First-principles data

Q: What does GW (G₀W₀@r²SCAN) give for Mg2InSbO6 (R3)?
A: The theoretical band gap is 4.8 eV.

Task: estimate the r²SCAN+rVV10 result for Cs2Rb2TeSe (P4mm).
Answer: electron eff. mass (ab plane) 0.35 m₀ and me* along c 0.34 m₀

Task: estimate the r²SCAN+U+rVV10 shifted to the HSE06 gap result for Cs2VI2Br4 (I4/mmm).
Answer: theoretical offset of the absorption onset above the band gap 0.32 eV, photon energy at which the direct absorption coefficient reaches 10 μm⁻¹ 1.64 eV, α_dir(589 nm) 3.6 per μm and ideal solar cell efficiency η (thickness L = 0.5 μm, direct absorption) 24.4 %

Task: estimate the r²SCAN+rVV10 result for Tl3MnPu2Te6 (C2/m).
Answer: Mn–Te nearest-neighbor distance 2.91 Å, Pu–Te nearest-neighbor distance 3.09 Å and Tl–Te nearest-neighbor distance 3.38 Å